First-principles data

Si0.5Ge0.5(100), with OH on each dimer's Si and H on its Ge, on alternate sides of the row, after replacing 2.4 OH per nm² by F, reaction OH(surface) + 1/2 F2(g) → F(surface) + 1/2 O2(g) + 1/2 H2(g), 1.23 nm² cell | RPBE//r²SCAN+rVV10 (remark: r2SCAN+rVV10 missed its lab check on metals; one random arrangement of the alloy) | mean reaction energy (from zero up to this coverage) -0.78 eV